DFT results

Cs2ReO3Cl3 (space group Pnma)
functional: HSE06
computed electronic band gap: 3.6 eV

Y-Mg-Zn compound Y3MgZn8 (space group R3m)
functional: r2SCAN
ħω_p (intraband, unscreened): 3.43 eV
lowest of the three principal unscreened plasma energies: 2.70 eV
lowest volume plasmon energy E_p: 13.09 eV
−ε′/ε″ (633 nm): 0.66
absorptance averaged over the solar spectrum in the opaque limit: 31 %
VLT (10 nm film): 24 %